Computed values

When AlHf2Ge [P21/m] is calculated with r2SCAN, the plasma frequency ωp is 3.88 eV, the RMS Fermi velocity is 5.00 ×10⁵ m/s, the product of resistivity and mean free path is 17.0 ×10⁻¹⁶ Ω m², the ħω_p,min is 2.92 eV, the highest plasma frequency ωp in any direction is 5.06 eV and the ρλ along the most favorable axis is 10.1 ×10⁻¹⁶ Ω m². We ran r2SCAN on Al6Ir5La3 [Pmmn] and found that its plasma frequency ωp is 3.40 eV, its RMS Fermi velocity is 4.10 ×10⁵ m/s, its product of resistivity and mean free path is 18.8 ×10⁻¹⁶ Ω m², its ħω_p,min is 1.68 eV, its highest plasma frequency ωp in any direction is 5.06 eV and its ρλ along the most favorable axis is 8.86 ×10⁻¹⁶ Ω m².